Calculated properties

Formula & Space group & Case & Theory & Remark & Result \\
\hline
Ti2VN3 & P21/m & (010) surface, 4.4 Å film & DFT-PBEsol & - & surface energy γ 2.92 J m-2 \\
ordered In$_{0.1}$Al$_{0.9}$Sb & P1, triclinic & titanium dopant on an aluminum site (TiAl) (site 9 of 9), 1 in 18 & DFT-PBEsol & - & cell spin magnetic moment 1 μ_B; maximum local spin moment 0.823 μ_B \\
(11$\bar{2}$0)-oriented CsO$_{3}$Br surface & R3m, rhombohedral & 6.4 Å film & DFT-HSE06 & - & mean NN distance 1.930 Å; slab thickness between the outermost nuclei 5.283 Å; closest atom–atom distance 1.639 Å \\
(10$\bar{1}$0)-oriented Mg$_{3}$Y$_{3}$Cu$_{2}$Ga surface & P$\bar{6}$2m, hexagonal & 6.4 Å film & DFT-HSE06 & - & electronic DOS in a window of about ±0.2 eV centered on the Fermi energy 0.771 states/eV per atom \\
YScRhPt & P4mm & (110) surface, 11.7 Å film & DFT-PBEsol & - & electron work function 3.70 eV \\
TaMo$_{3}$S$_{7}$Te & P3m1, trigonal & - & rev-vdW-DF2 & - & electronic DOS in a window of about ±0.4 eV centered on the Fermi energy 0.248 states/eV per atom \\
Li2Sb & P31c & Cu substituting for Li (13-fold site), 1 in 36 & vdW-DF & doubtful & substitutional energy 1.41 eV \\
(110)-oriented Zr$_{2}$NbAg surface & P4/mmm, tetragonal & 7.2 Å film & DFT (LDA) & - & electronic DOS in a window of about ±0.2 eV centered on the Fermi energy 1.478 states/eV per atom \\
Ti$_{3}$Sn & Pm$\bar{3}$m, cubic & sodium dopant on a tin site (NaSn), 1 in 8 & DFT-r2SCAN & - & cell parameter a 4.159 Å; avg. dopant–NN distance (12 neighbors) 2.998 Å; change in average atomic volume 0.307 % \\
(11$\bar{2}$0)-oriented ZnAlAsS surface & R3m, rhombohedral & 3.9 Å film & HISS & - & CBM depth below vacuum 2.92 eV \\
RhHg2 & P4/mmm & neutral Hg vacancy, 24-atom cell, Rh-rich & DFT-PBEsol & - & formation enthalpy 2.00 eV \\
InGa$_{2}$N$_{2}$As & P3m1, trigonal & - & DFT-r2SCAN & - & cell parameter a 3.568 Å; c 17.71 Å \\
(110)-oriented ordered Ga$_{0.7}$Al$_{0.3}$ surface & C2/m, monoclinic & 7.7 Å film & DFT-HSE06 & doubtful: it includes the strain energy of another functional's geometry & surface energy γ 0.56 J m-2 \\
ScTa$_{5}$Nb$_{10}$C$_{8}$ & Pm, monoclinic & close pair & DFT-HSE06 & doubtful: it includes the strain energy of another functional's geometry & defect pairing energy (negative when pairing is favourable) 0.203 eV \\
(001)-oriented Cu$_{8}$Sn surface & I4/mmm, tetragonal & 5.6 Å film & HISS & - & calculated energy gap 0.00 eV \\
Ta$_{2}$NbWC$_{2}$ & P3m1, trigonal & - & DFT (LDA) & - & electronic DOS in a window of about ±0.2 eV centered on the Fermi energy 0.328 states/eV per atom \\